crystal, system, method, remark, ¹⁷O quadrupolar coupling constant C_Q [MHz], EFG asymmetry parameter η
low-density a-InGaZnO4 model with ρ = 5.24 g·cm⁻³, "O atom (bonded to 2 Ga and 1 Zn; 2.16 Å from the defect) at interstitial H (charge +1; as a hydroxyl; nearest metals Ga at 2.4 Å, Ga at 2.5 Å, Ga at 2.5 Å, Ga at 2.6 Å and Zn at 2.8 Å)", DFT (r2SCAN), such values missed their lab check; a learned potential made the glass, 4.77, 0.68